Simulation summary

According to DFT (LDA), TlKTeCl$_6$ [P4$_2$/mmc] has a mean atomic volume of 26 Å^3/atom.

At the DFT (r2SCAN) level, Hf2NbN3 [I4/mmm] (-2.4% uniaxial strain along [001]) shows a mean atomic volume of 11 Å^3/atom.

According to rigid-ion Morse (force field), barium zirconium titanium oxide (Ba$_2$ZrTiO$_6$) [P4/mmm] (started as Pmm2) has a total-energy difference E − E_P4/mmm of 0.00 meV per atom.

At the DFT (PBEsol) level, GaBAsSb [R3m] shows a mass density of 5.913 g/cm³, an average nearest-neighbour interatomic distance of 2.251 angstrom, a unit-cell edge length a of 3.289 angstrom, a lattice parameter c of 24.93 angstrom and a mean B-site bond distance (CN = 4) of 2.093 angstrom.

At the DFT (PBE) level, YSbGa4Al2N8 [I-4m2] shows a density of electronic states g(E) within roughly 0.4 eV on either side of the Fermi level of 0.130 states/eV per atom.

At the DFT (PBEsol) level, hafnium zirconium nitride (Hf$_2$ZrN$_2$) [R$\bar{3}$m] (remark: doubtful: it includes the strain energy of another functional's geometry) shows a heat of formation of -1.8 eV atom⁻¹.

At the DFT (PBE) level, SnSiO4 [F-43m] shows a Voigt-Reuss-Hill Poisson ratio ν$_{VRH}$ of 0.402, a v$_L$ (polycrystal) of 7.210 km/s, a transverse sound velocity v$_t$ of the polycrystalline aggregate of 2.915 km/s and a Debye temperature derived from elastic moduli of 346.5 K.

According to DFT (LDA), NiAs-type SnCu [P6$_3$/mmc] has a density of electronic states g(E) within roughly 0.2 eV on either side of the Fermi level of 0.321 states/eV per atom and a mean Fermi velocity ⟨v$_F$⟩ of 11.22 10⁵ m/s.